| Formula | System | Method | Net magnetic moment [μB/atom] |
|---|---|---|---|
| anti-ThCr2Si2-type Gd2BiO2 | (001) plane strained biaxially by -1% | PBEsol | 2.79 |